With r2SCAN, we obtain for the (001) surface of OsPtP4 (P21/c) a work function of 5.18 eV.

With r2SCAN, we obtain for the (101) surface of CaAlSi (Pnma) a work function of 2.75 eV.